Simulation summary

Within PBEsol, a neutral Y monovacancy (12-fold site) in IrRuY4 [No. 15] (24-atom cell, μi = μi(pure element)) is found to have a formation energy of 2.45 eV.

Within HSE12s, a two-dimensional structure of Pb2BaC2O6F2 [No. 166] (thickness 1 layer) is found to have a computed smallest direct gap of 5.567 eV.